DFT results

* amorphous InGaZnO4 of low density (5.53 g/cm³), Zn atom (bonded to 4 O; 3.54 Å from the defect) at interstitial H (charge +1; as a hydroxyl; nearest metals Zn at 2.6 Å, In at 2.7 Å, In at 2.8 Å, Ga at 3.2 Å and Ga at 3.2 Å): r²SCAN (remark: such values missed their lab check; a learned potential made the glass; includes a lasting rearrangement of the glass) quadrupole coupling C_Q of ⁶⁷Zn 21.1 MHz, field-gradient asymmetry η 0.34